With AK13, we obtain for monoclinic CsK2Ac3Te6 [C2/m] an average high-frequency dielectric constant of 4.404 and a n_avg (long-wavelength limit, mean over directions) of 2.099.
With DFT (r2SCAN), we obtain for cubic YIn3N4 [P-43m] (remark: doubtful: two programs disagree under PBEsol) an average high-frequency dielectric constant of 7.032 and a n_avg (long-wavelength limit, mean over directions) of 2.652.
Calculations on cubic strontium titanium trioxide with DFT (PBEsol) yield an average high-frequency dielectric constant of 6.361, a n_avg (long-wavelength limit, mean over directions) of 2.522 and a n_e − n_o of 0.000. When it is measured, the electronic permittivity is 5.2 (perovskite) and the refractive index is 2.409 (single crystal, at 589 nm, Verneuil boule). When SrTiO3 (phase not stated) is measured, the size of the birefringence is 0.001 (single crystal, 99% 18O-substituted, ferroelectric, approximate low-temperature maximum, zero field, rotating analyzer).
Calculations on rocksalt barium monoselenide [Fm-3m] with GAM yield an average high-frequency dielectric constant of 4.957, a n_avg (long-wavelength limit, mean over directions) of 2.227 and a n_e − n_o of 0.000. In the lab, it shows an electronic permittivity of 4.97 (rock-salt) and a refractive index of 2.289 (at 560 nm).
Calculations on orthorhombic Ba3Br2Cl4 [Amm2] with r2SCAN+D3(BJ)-ATM yield an average high-frequency dielectric constant of 3.190 and a n_avg (long-wavelength limit, mean over directions) of 1.786.
With DFT (PBEsol), we obtain for monoclinic CuAl2Se3I [Cm] (remark: doubtful) an average high-frequency dielectric constant of 6.862 and a n_avg (long-wavelength limit, mean over directions) of 2.620.
With DFT (PBEsol), we obtain for rhombohedral LiScPb2O6 [R3] (+1.6% axial strain in the [11-20] direction) (remark: doubtful) an average high-frequency dielectric constant of 6.322 and a n_avg (long-wavelength limit, mean over directions) of 2.514.
Calculations on Rb2NaRhI6 [P-3m1] with DFT-LDA (remark: doubtful) yield an average high-frequency dielectric constant of 4.681 and a n_avg (long-wavelength limit, mean over directions) of 2.163.
With DFT (r2SCAN), we obtain for monoclinic K5AuIBr3 [Cm] an average high-frequency dielectric constant of 2.752 and a n_avg (long-wavelength limit, mean over directions) of 1.659.
With DFT (r2SCAN), we obtain for monoclinic Na2In3Br5 [C2/m] an average high-frequency dielectric constant of 4.532 and a n_avg (long-wavelength limit, mean over directions) of 2.129.
Calculations on hexagonal Cd2PbS3 [P63mc] with DFT (PBEsol) yield an average high-frequency dielectric constant of 6.709 and a n_avg (long-wavelength limit, mean over directions) of 2.590.
With HLE16, we obtain for LiAgF2 [P63/mmc] an average high-frequency dielectric constant of 2.406, a n_avg (long-wavelength limit, mean over directions) of 1.551 and a n_e − n_o of -0.006.
With DFT (PBEsol), we obtain for NaInTe2 [C2] (remark: doubtful) an average high-frequency dielectric constant of 9.040 and a n_avg (long-wavelength limit, mean over directions) of 3.007.
Calculations on NaCaP [P-62m] with DFT (PBEsol) (remark: doubtful) yield an average high-frequency dielectric constant of 8.242 and a n_avg (long-wavelength limit, mean over directions) of 2.871.
Calculations on orthorhombic ordered Cs0.5Rb0.5PbCl3 [Pmn21] (cell parameters taken from CsRbPb2Br6) with DFT (PBEsol) yield an average high-frequency dielectric constant of 3.200 and a n_avg (long-wavelength limit, mean over directions) of 1.789.
With DFT (PBEsol), we obtain for monoclinic ordered RbNa0.5Li0.5ZnO2 [Cm] an average high-frequency dielectric constant of 3.631 and a n_avg (long-wavelength limit, mean over directions) of 1.906.
Calculations on orthorhombic ordered AlP0.5As0.25Sb0.25 [Pmm2] with DFT (PBEsol) (remark: doubtful) yield an average high-frequency dielectric constant of 9.775, an average κ_L at 300 K of 28.56 W/(m K), a mean phonon thermal conductivity κ_ph at 300 K, excluding phonon-isotope scattering of 28.97 W/(m K) and a n_avg (long-wavelength limit, mean over directions) of 3.127.
Calculations on orthorhombic Ba2Y2O5 [Ima2] with DFT (PBEsol) yield an average high-frequency dielectric constant of 4.078 and a n_avg (long-wavelength limit, mean over directions) of 2.019.
Calculations on TlHfS2Cl [P21/m] (-3% uniaxial strain along [010]) with DFT (PBEsol) (remark: doubtful) yield an average high-frequency dielectric constant of 7.490 and a n_avg (long-wavelength limit, mean over directions) of 2.737.
Calculations on monoclinic Sr2ZnO2Br2 [C2/m] with DFT (PBEsol) yield an average high-frequency dielectric constant of 3.885 and a n_avg (long-wavelength limit, mean over directions) of 1.971.
Calculations on ScGaN2 [P1] with DFT (r2SCAN) yield an average high-frequency dielectric constant of 5.998 and a n_avg (long-wavelength limit, mean over directions) of 2.449.
With DFT (PBEsol), we obtain for tetragonal Ag2InBS4 [I-4] ((001) plane strained biaxially by +3%) (remark: doubtful) an average high-frequency dielectric constant of 8.123 and a n_avg (long-wavelength limit, mean over directions) of 2.850.
Calculations on monoclinic Ba2CaSnSe4 [P2/m] with GAM yield an average high-frequency dielectric constant of 6.920 and a n_avg (long-wavelength limit, mean over directions) of 2.631.
Calculations on trigonal MgCdZnO3 [P-3m1] (-1% axial strain in the [0001] direction) with DFT (PBEsol) (remark: doubtful) yield an average high-frequency dielectric constant of 5.061 and a n_avg (long-wavelength limit, mean over directions) of 2.250.
Calculations on BaLuO6Br [P312] (at 3 GPa) with DFT (PBEsol) (remark: doubtful) yield an average high-frequency dielectric constant of 4.146 and a n_avg (long-wavelength limit, mean over directions) of 2.036.
Calculations on tetragonal ordered Cs2CaMg0.5Zn0.5As2 [I-42m] with DFT (PBEsol) (remark: doubtful) yield an average high-frequency dielectric constant of 7.489 and a n_avg (long-wavelength limit, mean over directions) of 2.737.
With r2SCAN+D4, we obtain for tetragonal CaGa2SiP4 [I-42m] (remark: doubtful) an average high-frequency dielectric constant of 9.422 and a n_avg (long-wavelength limit, mean over directions) of 3.070.
With DFT (PBEsol), we obtain for wurtzite gallium monophosphide [P63mc] ((10-10) plane strained biaxially by +1.5%) (remark: doubtful) an average high-frequency dielectric constant of 10.56 and a n_avg (long-wavelength limit, mean over directions) of 3.250. In experiments on unstrained GaP (F-43m), the refractive index is 3.45 (300 K). In experiments on unstrained GaP (zincblende, F-43m), the electronic permittivity is 8.9.
Calculations on rhombohedral PbZn3Se2Te2 [R3m] with DFT (PBEsol) (remark: doubtful) yield an average high-frequency dielectric constant of 9.833 and a n_avg (long-wavelength limit, mean over directions) of 3.136.
Calculations on LaNbSe4 [I41/a] with r2SCAN+D3(BJ) (remark: doubtful) yield an average high-frequency dielectric constant of 9.091 and a n_avg (long-wavelength limit, mean over directions) of 3.015.
With DFT (r2SCAN), we obtain for orthorhombic ordered Sr0.5Ca0.5TiO3 [Imm2] an average high-frequency dielectric constant of 5.554 and a n_avg (long-wavelength limit, mean over directions) of 2.357.
Calculations on orthorhombic Cs2SnSe3 [Cmcm] with DFT (PBEsol) (remark: doubtful) yield an average high-frequency dielectric constant of 5.200 and a n_avg (long-wavelength limit, mean over directions) of 2.280.